PBEsol predicts that ZrGeO4 (Cmmm) has a lowest optical phonon at the zone centre (negative if imaginary) of 123.5 cm⁻¹ and a mean electronic relative permittivity of 4.931.

PET-MAD-S 1.6+D3(BJ) (machine-learned potential) gives In4GaAs5 (Imm2) a lowest optical phonon at the zone centre (negative if imaginary) of 45.20 cm⁻¹.

MACE-MPA-0 (machine-learned potential) predicts that BaScGeSi (Amm2) has a lowest optical phonon at the zone centre (negative if imaginary) of 96.92 cm⁻¹.

PET-OMat-S (machine-learned potential) predicts that Ta2AsP (Imm2) has a lowest optical phonon at the zone centre (negative if imaginary) of 128.1 cm⁻¹.

PET-OMat-S+D3(BJ) (machine-learned potential) gives In2PBr (Pmn21) a lowest optical phonon at the zone centre (negative if imaginary) of 24.81 cm⁻¹.

PBE gives HfTiN2 (P-6m2) a lowest optical phonon at the zone centre (negative if imaginary) of 184.4 cm⁻¹.

Stillinger-Weber (force field) predicts that Cd3ZnSe4 (Cm) has a lowest optical phonon at the zone centre (negative if imaginary) of 74.82 cm⁻¹.

PET-OMat-S (machine-learned potential) predicts that BPC2 (P2221) has a lowest optical phonon at the zone centre (negative if imaginary) of 381.5 cm⁻¹.